{"formula": "Ca3PdZn8", "sg": "R-3m", "xc": "DFT-r2SCAN", "mean Bader basin volume (Ca) [Å³]": 14.1, "mean Bader basin volume (Pd) [Å³]": 24.5, "mean Bader basin volume (Zn) [Å³]": 18.8}
{"formula": "Cl6 Co1 K1 Mg1", "sg": "P312, #149", "xc": "r2SCAN+U+rVV10", "mean Bader basin volume (K) [Å³]": 21.6, "mean Bader basin volume (Mg) [Å³]": 5.4, "mean Bader basin volume (Co) [Å³]": 8.7, "mean Bader basin volume (Cl) [Å³]": 30.1}
{"formula": "Ca2 In8 Ni1", "sg": "P4/mmm, #123", "xc": "DFT-r2SCAN", "mean Bader basin volume (Ca) [Å³]": 14.2, "mean Bader basin volume (Ni) [Å³]": 16.6, "mean Bader basin volume (In) [Å³]": 27.0}
{"formula": "Ag3 Al4", "sg": "R-3m, #166", "xc": "DFT-r2SCAN", "mean Bader basin volume (Ag) [Å³]": 19.3, "mean Bader basin volume (Al) [Å³]": 14.3}
{"formula": "Ca2 N2 O11 Ti6", "sg": "Cm, #8", "xc": "DFT-r2SCAN", "mean Bader basin volume (Ca) [Å³]": 13.4, "mean Bader basin volume (Ti) [Å³]": 7.1, "mean Bader basin volume (O) [Å³]": 14.3, "mean Bader basin volume (N) [Å³]": 13.7}
{"formula": "F6 Hf1 Mg1", "sg": "R-3, #148", "xc": "DFT-r2SCAN", "mean Bader basin volume (Mg) [Å³]": 4.5, "mean Bader basin volume (Hf) [Å³]": 9.7, "mean Bader basin volume (F) [Å³]": 16.4}
{"formula": "At4 Cs1 Li3", "sg": "Pm, #6", "xc": "r2SCAN+rVV10", "mean Bader basin volume (Cs) [Å³]": 41.9, "mean Bader basin volume (Li) [Å³]": 4.3, "mean Bader basin volume (At) [Å³]": 64.3}
{"formula": "C10H15CuN3O4", "sg": "P-1, #2", "xc": "r2SCAN+rVV10", "mean Bader basin volume (N) [Å³]": 14.5, "mean Bader basin volume (H) [Å³]": 6.2, "mean Bader basin volume (Cu) [Å³]": 9.4, "mean Bader basin volume (C) [Å³]": 8.7, "mean Bader basin volume (O) [Å³]": 15.4}
{"formula": "Hf2TiAs3", "sg": "P-3m1", "xc": "DFT-r2SCAN", "mean Bader basin volume (Hf) [Å³]": 14.0, "mean Bader basin volume (Ti) [Å³]": 10.9, "mean Bader basin volume (As) [Å³]": 25.1}
{"formula": "Ba6 Ge2 N1", "sg": "P21/c, #14", "xc": "DFT-r2SCAN", "mean Bader basin volume (Ba) [Å³]": 34.0, "mean Bader basin volume (Ge) [Å³]": 54.6, "mean Bader basin volume (N) [Å³]": 19.3}
{"formula": "Sn1 Ti2 Zn5", "sg": "Pbam, #55", "xc": "DFT-r2SCAN", "mean Bader basin volume (Ti) [Å³]": 11.4, "mean Bader basin volume (Zn) [Å³]": 15.9, "mean Bader basin volume (Sn) [Å³]": 22.4}
{"formula": "Ge1 Sc1 Te1", "sg": "P4/nmm, #129", "xc": "DFT-r2SCAN", "mean Bader basin volume (Sc) [Å³]": 11.5, "mean Bader basin volume (Ge) [Å³]": 22.6, "mean Bader basin volume (Te) [Å³]": 32.8}
{"formula": "C12H8CdN2O3S2", "sg": "P-1", "xc": "r2SCAN+rVV10", "mean Bader basin volume (N) [Å³]": 13.5, "mean Bader basin volume (H) [Å³]": 6.1, "mean Bader basin volume (Cd) [Å³]": 16.5, "mean Bader basin volume (C) [Å³]": 9.7, "mean Bader basin volume (O) [Å³]": 15.9, "mean Bader basin volume (S) [Å³]": 18.6}
{"formula": "ThCr2Si2-type BaCo2As2", "sg": "I4/mmm, #139", "xc": "DFT-r2SCAN", "mean Bader basin volume (Ba) [Å³]": 25.8, "mean Bader basin volume (Co) [Å³]": 13.1, "mean Bader basin volume (As) [Å³]": 23.4}
{"formula": "Ca1 Cu2 F8 Sr1", "sg": "I-4, #82", "xc": "r2SCAN+U", "mean Bader basin volume (Sr) [Å³]": 15.7, "mean Bader basin volume (Ca) [Å³]": 11.2, "mean Bader basin volume (Cu) [Å³]": 11.4, "mean Bader basin volume (F) [Å³]": 14.1}
{"formula": "YGa3", "sg": "R-3m", "xc": "DFT-r2SCAN", "mean Bader basin volume (Y) [Å³]": 15.8, "mean Bader basin volume (Ga) [Å³]": 20.3}
{"formula": "Bi1 Ga1 Se3", "sg": "Ama2, #40", "xc": "r2SCAN+rVV10", "mean Bader basin volume (Bi) [Å³]": 24.5, "mean Bader basin volume (Ga) [Å³]": 15.3, "mean Bader basin volume (Se) [Å³]": 35.0}
{"formula": "Ag1 Cu3 F12 K4", "sg": "I4/mmm, #139", "xc": "r2SCAN+U", "mean Bader basin volume (K) [Å³]": 18.5, "mean Bader basin volume (Ag) [Å³]": 14.3, "mean Bader basin volume (Cu) [Å³]": 8.5, "mean Bader basin volume (F) [Å³]": 13.8}
{"formula": "As1 La3 Te2", "sg": "Immm, #71", "xc": "r2SCAN+rVV10", "mean Bader basin volume (La) [Å³]": 24.2, "mean Bader basin volume (As) [Å³]": 36.8, "mean Bader basin volume (Te) [Å³]": 42.0}
{"formula": "SrPt4In6", "sg": "I-42m", "xc": "DFT-r2SCAN", "mean Bader basin volume (Sr) [Å³]": 19.2, "mean Bader basin volume (Pt) [Å³]": 24.7, "mean Bader basin volume (In) [Å³]": 21.7}
{"formula": "Au6 Hf2 Pt1", "sg": "C2/m, #12", "xc": "DFT-r2SCAN", "mean Bader basin volume (Hf) [Å³]": 12.6, "mean Bader basin volume (Pt) [Å³]": 19.5, "mean Bader basin volume (Au) [Å³]": 19.4}
{"formula": "C5H11KO8S", "sg": "P21", "xc": "r2SCAN+rVV10", "mean Bader basin volume (K) [Å³]": 19.1, "mean Bader basin volume (H) [Å³]": 4.0, "mean Bader basin volume (C) [Å³]": 6.2, "mean Bader basin volume (O) [Å³]": 15.3, "mean Bader basin volume (S) [Å³]": 5.1}
{"formula": "In2 La5 Ru3", "sg": "I213, #199", "xc": "DFT-r2SCAN", "mean Bader basin volume (La) [Å³]": 24.7, "mean Bader basin volume (Ru) [Å³]": 27.6, "mean Bader basin volume (In) [Å³]": 26.7}
{"formula": "Ni4 S1 Se3", "sg": "Pmn21, #31", "xc": "DFT-r2SCAN", "mean Bader basin volume (Ni) [Å³]": 12.2, "mean Bader basin volume (Se) [Å³]": 21.4, "mean Bader basin volume (S) [Å³]": 18.2}